Simulation summary

Calculations on Sc2TiTaN4 in P2/m with DFT (r2SCAN) yield an interband ε2 (0.5 eV) of 47, an interband ε2 (0.75 eV) of 9.8, an interband ε2 (1 eV) of 9.4, an interband ε2 (1.25 eV) of 21, an interband ε2 (1.5 eV) of 9.1 and an interband ε2 (2 eV) of 3.7. Calculations on Y5HfN6 in C2/m with DFT (r2SCAN) yield an interband ε2 (3 eV) of 4.5 and an interband ε2 (5 eV) of 3.9.